Computed values

4H-SiC, C–Al defect pair (C<sub>i</sub>–Al<sub>Si</sub>) | hybrid DFT (HSE06) | binding energy (positive if they attract) (Al_Si(0) + C_i(+2) + h⁺ → Al_Si–C_i(+3)): 1.49 eV | binding energy (positive if they attract) (Al_Si(-1) + C_i(+2) → Al_Si–C_i(+1)): 1.39 eV | binding energy (positive if they attract) (Al_Si(-1) + C_i(+1) → Al_Si–C_i(0)): 0.88 eV | binding energy (positive if they attract) (Al_Si(-1) + C_i(0) → Al_Si–C_i(-1)): 0.41 eV | binding energy (positive if they attract) (Al_Si(-1) + C_i(-1) → Al_Si–C_i(-2)): -0.17 eV
monoclinic Ga<sub>2</sub>O<sub>3</sub>, Ge–C defect pair (Ge<sub>Ga</sub>–C<sub>O</sub>) | hybrid DFT (HSE06) (remark: C_O–Ge_Ga(+5) may not be converged; the host may rearrange around C_O–Ge_Ga(+5)) | transition level above valence band (+5/+1): 1.76 eV | transition level below conduction band (+5/+1): 2.42 eV
SmBO3 in P-1, Zr on Sm's site, site 2i at 0.44 0.22 0.81 | r2SCAN with HSE06 band edges (remark: 4f levels left out) | transition level above valence band (+1/0): 4.99 eV | transition level below conduction band (+1/0): 1.98 eV | transition level above valence band (-2/-3): 6.02 eV | transition level below conduction band (-2/-3): 0.94 eV
KCa<sub>4</sub>(BO<sub>3</sub>)<sub>3</sub> in Ama2, no. 40, K monovacancy (V<sub>K</sub>), at the chemical potential limit most favorable to the defect | r2SCAN with HSE06 band edges (remark: further charges may be stable) | formation energy with Fermi level in mid gap: -1.02 eV
Li7NbO6 in R3, interstitial Li | r2SCAN with HSE06 band edges (remark: further charges may be stable; The perfect crystal gains by a distortion that a defect or a carrier set off in another calculation, so it is probably unstable at 0 K, and these numbers are for the undistorted form) | transition level above valence band (+1/0): 4.03 eV | transition level below conduction band (+1/0): 1.33 eV
Co<sub>4</sub>Al<sub>3</sub>Ge in Pmmm, no. 47, (011) facet, terminated by CoAl over CoAl and CoGe | DFT (r2SCAN) | work function: 4.2 eV
HgGaSbTe in R3m, no. 160, (11-20) facet, terminated by HgGaSbTe over HgGaSbTe | r2SCAN+rVV10 | outer atoms move out from slab middle (Ga): -0.62 Å | outer atoms move out from slab middle (Te): 0.36 Å | outer atoms move out from slab middle (Hg): -0.45 Å | outer atoms move out from slab middle (Sb): 0.18 Å
BaTi4(PO4)6 in R-3, (10-11) surface, ending in O over O, PO2 and Ti | DFT (r2SCAN) | outer atoms move out from slab middle (O): 0.10 Å
Cu<sub>3</sub>Ga<sub>2</sub>(SeO<sub>3</sub>)<sub>6</sub> in P2<sub>1</sub>/c, no. 14, neutral Se monovacancy (V<sub>Se</sub>), 4e site (0.11, 0.69, 0.19), under Se-rich conditions | DFT (r2SCAN) (remark: ends as another defect, in which one O atom has moved into the empty site) | formation energy: 4.7 eV
GdTi0.875Al0.125O3 in Pnma, random alloy | r2SCAN+U | mean sizes of spin moments in atomic spheres (Gd): 6.83 μB | mean sizes of spin moments in atomic spheres (Ti): 0.66 μB
BaCr<sub>2</sub>As<sub>2</sub> in I4/mmm, no. 139, (101) facet, terminated by As over Cr | DFT (r2SCAN) | moment within spheres of topmost atoms (Cr): 3.22 μB
Ho<sub>2</sub>SbO<sub>2</sub> in I4/mmm, no. 139, (001) facet, terminated by Ho over 2 O and, on the other side, terminated by Sb over Ho | DFT (r2SCAN) | mean surface energy: 1.46 J/m² | mean tensile surface stress averaged over directions: -0.8 N/m
Sr2Ru3O8 in C2/m, (110) surface, ending in O over O and Sr | DFT (r2SCAN) | outer atoms move out from slab middle (O): -0.14 Å
defect chalcopyrite CdAl<sub>2</sub>Te<sub>4</sub> in I-4, no. 82, Al monovacancy (V<sub>Al</sub>), 2b site (0, 0, 0.5) | r2SCAN+rVV10 with HSE06 band edges (remark: further charges may be stable) | transition level above valence band (0/-1): 0.56 eV | transition level below conduction band (0/-1): 2.01 eV | transition level above valence band (-2/-3): 1.75 eV | transition level below conduction band (-2/-3): 0.83 eV
Ta<sub>2.875</sub>Ru<sub>0.125</sub>N<sub>5</sub> in Cmcm, no. 63, substitutionally disordered alloy | hybrid DFT (HSE06) | calculated band gap: 1.5 eV
(Bi<sub>0.75</sub>Sb<sub>0.25</sub>)<sub>2</sub>MgO<sub>6</sub> in P4<sub>2</sub>/mnm, no. 136, substitutionally disordered alloy | DFT (r2SCAN) | volume: 12 Å³/atom
wurtzite ZnO, Ta hopping between interstitial positions, net charge +5 | hybrid DFT (HSE06) (remark: In r2SCAN a form with the displaced host atom further from the guest, or the host further rearranged, lies up to 0.8 eV below the lowest compact form) | migration barrier (within the (0 0 1) plane): 1.30 eV
SrRuO<sub>4</sub> in I4<sub>1</sub>/a, no. 88, (001) facet, terminated by 2 O over SrRu | DFT (r2SCAN) | surface energy: 0.5 J/m2
Ca<sub>2</sub>(O<sub>2</sub>)F<sub>2</sub> in C2/m, no. 12, (001) facet, terminated by F over Ca | DFT (r2SCAN) | surface energy: 0.5 J/m2
ZnTe in F-43m, no. 216, Te antisite on the Zn site (Te<sub>Zn</sub>) | r2SCAN+rVV10 with HSE06 band edges | emission width at 300 K (hole capture at charge -1): 0.38 eV
SrV<sub>3</sub>O<sub>7</sub> in Pnma, no. 62, neutral Sr monovacancy (v<sub>Sr</sub>), strontium chemical potential at its upper limit | r2SCAN+U | change of net moment: 0.0 μB
CdI2-type TiCl<sub>2</sub> in P-3m1, no. 164, (11-22) facet, terminated by half a layer of Cl over Ti, 2 Cl and Ti, from the bulk band edges | r2SCAN+U+rVV10 | ionization energy: 5.0 eV
B-β CsSnI<sub>3</sub>, (100) facet, terminated by I over CsSnI, from the bulk band edges | hybrid DFT (HSE06) | electron affinity: 3.9 eV
GdFe<sub>4</sub>Al<sub>8</sub> in I4/mmm, no. 139, (110) facet, terminated by half a layer of Fe over 2 Al | DFT (r2SCAN) | outer atoms move out from slab middle (Fe): -0.17 Å
BiRhSe in P2<sub>1</sub>3, no. 198, As-on-Se substitution (As<sub>Se</sub>), at the chemical potential limit most favorable to the defect | r2SCAN with HSE06 band edges | formation energy with Fermi level in mid gap: 0.55 eV
K2NiF4-type Ba2RuO4 in I4/mmm, (110) surface, ending in half a plane of O over Ba2RuO2 | DFT (r2SCAN) | outer atoms move out from slab middle (O): -0.18 Å
KSnO(PO4) in Pna21, interstitial Sn | hybrid DFT (HSE06) (remark: further charges may be stable) | transition level above valence band (+3/+2): 0.27 eV | transition level below conduction band (+3/+2): 4.92 eV | transition level above valence band (+2/0): 3.91 eV | transition level below conduction band (+2/0): 1.28 eV
K<sub>4</sub>Er<sub>3</sub>ScO<sub>8</sub> in R-3m, no. 166, Sc monovacancy (V<sub>Sc</sub>), at the chemical potential limit most favorable to the defect | r2SCAN with HSE06 band edges | formation energy with Fermi level in mid gap: 0.81 eV
YF3 in Pnma, Ga migration by the interstitial mechanism, orthorhombic, charge +1 | DFT (r2SCAN) | migration barrier (along [0 1 0]): 0.64 eV | upper bound on the migration barrier (in all three dimensions): 1.26 eV
W in Im-3m, dilute Y solute | DFT (r2SCAN) (remark: it replaces W) | heat of solution from its element: 2.37 eV | heat of solution at saturation: 2.37 eV | change of volume: 6.5 Å³ per solute atom | strongest binding with a neighbouring vacancy: 0.70 eV
LaAuAl in Pnma, no. 62, (101) facet, terminated by La over LaAu | DFT (r2SCAN) | work function: 2.6 eV
Ca<sub>2</sub>Ta<sub>2</sub>O<sub>7</sub> in C2/m, no. 12, Ca interstitial (Ca<sub>i</sub>) | r2SCAN with HSE06 band edges (remark: further charges may be stable) | emission width at 300 K (hole capture at charge +1): 0.60 eV